We ran r²SCAN on Cu substituting for Ti in TiO2-II [Pbcn] (1 in 8) and found that its cell spin magnetic moment is 1 Bohr magnetons and its highest spin magnetic moment among all atomic sites is 0.525 Bohr magnetons.
We ran HSE on Au substituting for Hg in TlHgAsS3 [Cmce] (1 in 4) (remark: doubtful) and found that its cell spin magnetic moment is 0.500 Bohr magnetons and its highest spin magnetic moment among all atomic sites is 0.155 Bohr magnetons.
We ran WC on W on a lattice site (W_{Co}) in face-centered cubic cobalt (1 in 27) (remark: doubtful) and found that its cell spin magnetic moment is 37.67 Bohr magnetons.
When Ir substituting for Co in Sr2CoTaO6 [Fm-3m] (1 in 4) is calculated with GGA-PBEsol, the cell spin magnetic moment is 12 Bohr magnetons and the highest spin magnetic moment among all atomic sites is 2.861 Bohr magnetons.
We ran GGA-PBEsol on a substitutional Ge impurity at the Bi site (Ge_{Bi}) in intermetallic FrRb2Au3Bi2 [R-3m, rhombohedral] (1 in 8) (remark: doubtful: the moment doesn't fit the electron count, so bands are partly filled on this k-mesh) and found that its cell spin magnetic moment is 0.749 Bohr magnetons and its highest spin magnetic moment among all atomic sites is 0.100 Bohr magnetons.
We ran EV93 on a neutral missing P atom (v_{P}) in MgNa3HP2O8 [P-1, triclinic] (45-atom cell) and found that its cell spin magnetic moment is 0.998 Bohr magnetons and its highest spin magnetic moment among all atomic sites is 0.718 Bohr magnetons.
When a substitutional Nb impurity at the Mo site (Nb_{Mo}) (site 1 of 2) in tungsten molybdenum sulfide WMoS4 [Cm, monoclinic] (1 in 6) is calculated with SCAN+rVV10 (remark: doubtful), the cell spin magnetic moment is 0.119 Bohr magnetons and the highest spin magnetic moment among all atomic sites is 0.030 Bohr magnetons.
When neutral Pb on the Se site (Pb_{Se}) (site 4 of 4) in magnesium lead selenide MgPb2Se3 [P-3m1, trigonal] (48-atom cell) is calculated with LDA (remark: doubtful: the moment doesn't fit the electron count, so bands are partly filled on this k-mesh), the cell spin magnetic moment is 0.906 Bohr magnetons and the highest spin magnetic moment among all atomic sites is 0.314 Bohr magnetons.